[rVV10] triclinic AlNaP2S5Se (P1): bulk modulus = 30 GPa
[DFT (PBEsol)] orthorhombic CHfNNb (Pmma): bulk modulus = 283 GPa